Calculated properties

single S atom inserted into amorphous Ti₃₇Al₂₇C₃₆, cell average, transition state limiting the easiest long-range path by r²SCAN (remark: a learned potential made the glass) -> r_min from S to the host 2.29 Å, coordination number of S 5.7